Simulation summary

| crystal | case | functional | remark | result |
|---|---|---|---|---|
| outward migration of F at the δ-Ni2Si(100) surface with Ni termination | lattice setting b < a < c, 1.9 × 10¹⁴ F atoms/cm², initial state the most stable site at depth ≤ 2.15 Å, final state the most stable surface site | r2SCAN+rVV10 + harmonic transition-state theory on rescaled rev-vdW-DF2 geometries and vibrations | not checked against measurements; rough, as the saddle is mainly a motion of other atoms; the saddle leads to a state with a displaced host atom | base-10 logarithm of the rate constant in s⁻¹ at 200 °C 8.6; base-10 logarithm of the rate constant in s⁻¹ at 300 °C 9.3; base-10 logarithm of the rate constant in s⁻¹ at 400 °C 9.9 |
| Si(100)-(2×1), with one H on each dimer atom | etch step (*Si)2(*SiH)Si• + ClF3(g) → (*Si)2(*SiH)SiF + ClF2(g) (the dangling bond taking F from ClF3), 1.18 nm² cell | HSE06-D3(BJ)//r2SCAN+rVV10 | its k-points omit Γ, so the gap may be too wide | computed thin-slab energy gap before the reaction step, taking surface states into account 1.48 eV; slab valence band maximum (VBM) including surface states, relative to vacuum, before reaction -5.30 eV; E_LUMO (slab, before reaction, vs. vacuum) -3.83 eV |
| w-AlN | Sc atom occupying an Al lattice site adjacent to the N vacancy, charge +2, spin 1/2, about Cs symmetry, nucleus: Sc with 3 N at 2.01 to 2.06 Å, part of the defect and with the most spin | HSE06 hybrid DFT | transition-metal guests' couplings missed their lab check | A(⁴⁵Sc) principal value of smallest magnitude 165 MHz; ⁴⁵Sc A-tensor principal component of intermediate magnitude 167 MHz; largest-magnitude principal value of the ⁴⁵Sc hyperfine tensor 241 MHz; core spin-polarisation part of the isotropic HFCC of scandium-45 -11.3 MHz |
| surface step HCOOH* → HCO* + OH* on Mo (110) precovered by 2.3 (EtCp) per nm² | in-plane cell area 1.75 nm² | harmonic transition-state theory on rev-vdW-DF2 | this method missed its lab check on clean surfaces' barriers | log10 of the forward rate coefficient in s⁻¹ at 200 °C 9.8; log10 of the forward rate coefficient in s⁻¹ at 300 °C 10.4; log10 of the forward rate coefficient in s⁻¹ at 400 °C 10.9; log10 of the reverse rate constant in s⁻¹ at 300 °C, per site at unit coverages -1.4 |